DFT results

| Compound | Symmetry | Case | Functional | Remark | Result |
|---|---|---|---|---|---|
| ZrTi3N4 | Pmmm | Hf substituting for Ti (site 1 of 2), 1 in 12 | MACE-MPA-0 (machine-learned potential) | - | substitutional energy -0.2 eV |
| Cd6ZnSTe6 | P1 | substitutional Ga on the Cd site (Ga_Cd) (site 3 of 6), 1/12 substitution | r²SCAN | - | substitutional energy 1.2 eV |
| Ti2Rh3 | I4/mmm | - | HSE06 | - | calculated energy gap 0.0 eV |
| Bi2GeO5 | Cm | substitutional As on the O site (As_O) (site 3 of 4), 1/20 substitution | HSE06 | - | calculated occupied-unoccupied gap 1.018 eV; cell spin magnetic moment 1 Bohr magnetons; max. atomic spin moment ms 0.387 Bohr magnetons |
| V3WMn4 | Pmmm | - | r²SCAN | - | cell volume per atom 12 Å3/atom |
| (010)-oriented Ni2GeSi surface | Pmc21 | film 5.6 angstroms in thickness | r²SCAN | - | work function φ 4.4 eV |
| Sr2SeBr2 | R-3m | sheet, 1 layer | HSE12 | - | conduction band minimum below the vacuum level 2.8 eV |
| NbPt3 | - | (100) slab, thickness ≈ 9 Å | HSE03 | - | calculated energy gap 0.0 eV |
| (110)-oriented Sr2AuSb surface | Fm-3m | film 5.5 angstroms in thickness | r²SCAN | - | surface energy σ 0.6 J/m² |
| Fe6Si | R-3m | Cr substituting for Fe (next to 8 Fe), 1 in 24 | GGA-PBEsol | doubtful | substitutional energy 0.2 eV |
| (110)-oriented chalcopyrite GaAlAs2 surface | I-42d | film 14.0 angstroms in thickness | HSE06 | - | mean NN distance 2.444 Å; z_max − z_min of the slab's atomic positions 12.51 Å; shortest interatomic distance 2.419 Å |
| Hf2MoZn2 | Cmmm | - | GGA-PBEsol | - | electronic DOS in a window of about ±0.2 eV centered on the Fermi energy 0.805 states/eV per atom; G_VRH 36.08 GPa; modulus of elasticity (Hill average) 99.20 GPa; Poisson's ratio (Voigt–Reuss–Hill average) 0.375; aggregate compressional wave velocity VP 4.009 km s⁻¹; aggregate shear-wave velocity VS 1.794 km s⁻¹ |
| (110)-oriented LaYGa2 surface | P4/mmm | film 5.1 angstroms in thickness | HSE06 | - | work function φ 3.0 eV |
| NiAu7 | Fm-3m | substitutional Pd on the Au site (Pd_Au) (next to 10 Au and 2 Ni), 1/28 substitution | HSE06 | - | substitutional energy -0.4 eV |
| (110)-oriented TiPt surface | P4/mmm | film 5.9 angstroms in thickness | r2SCAN+SOC | doubtful: it includes the strain energy of another functional's geometry | surface energy σ 2.3 J/m² |
| La2Ir4GaSi3 | C222 | Ca substituting for La, 1 in 6 | GGA-PBEsol | - | lattice constant a 5.880 Å; length of lattice vector b 5.879 Å; c lattice constant 10.06 Å; avg. dopant–NN distance (16 neighbors) 3.204 Å; change in cell volume per atom -0.676 % |
| Hf3Zr2C2N3 | I4mm | (110) surface, 6.8 Å film | SOGGA | - | electronic DOS in a window of about ±0.2 eV centered on the Fermi energy 0.235 states/eV per atom |
| (110)-oriented ScAg2Zn surface | P4mm | film 7.0 angstroms in thickness | r2SCAN+D3(BJ) | - | work function φ 3.8 eV |
| Y3NiIn3Si2 | P31m | neutral Ni-on-In antisite, 27-atom cell | r²SCAN | - | mean radial shift ⟨Δr⟩ of the defect's first neighbours (negative if inward) -0.074 Å; maximum host-atom displacement Δr_max 0.226 Å |
| LaMnF5 | C2/c | substitutional Sc on the La site (Sc_La), 1/4 substitution | r²SCAN | not the ground state | lattice constant a 9.314 Å; length of lattice vector b 6.851 Å; c lattice constant 7.852 Å; avg. dopant–NN distance (7 neighbors) 2.116 Å; change in cell volume per atom -5.710 % |
| ZrSn3Se8 | P2/m | substitutional As on the Se site (As_Se) (site 1 of 3), 1/16 substitution | rVV10 | - | substitutional energy 1.0 eV |
| Sr4Sn2PO7 | Cmm2 | far pair | MS0 | doubtful: it includes the strain energy of another functional's geometry | binding energy Eb of the defect pair (negative for attraction) -0.860 eV |
| Co4PdAl5 | P4/mmm | (101) surface, 8.3 Å film | HSE06 | - | electronic DOS in a window of about ±0.2 eV centered on the Fermi energy 0.235 states/eV per atom; DOS spin polarization near EF 19.53 %; max. atomic spin moment ms 2.042 Bohr magnetons |
| (11-20)-oriented CdZn2S2Se surface | R3m | film 7.9 angstroms in thickness | r2SCAN+D4 | - | calculated minimum direct band gap 2.456 eV |